Computed values

- ordered BaZr0.5Ti0.5O3 (Fm-3m): optB88-vdW (remark: doubtful: the cell and its end members may not have kept one structure) excess enthalpy over a mechanical mixture of Pm-3m BaZrO3 and Pm-3m BaTiO3 -2.466 meV atom⁻¹